formula; space group; system; method; volume per atom [Å³/atom]
As2CaLaPd2; P-3m1, trigonal; +2.4% [11-20] uniaxial strain; r²SCAN; 22.0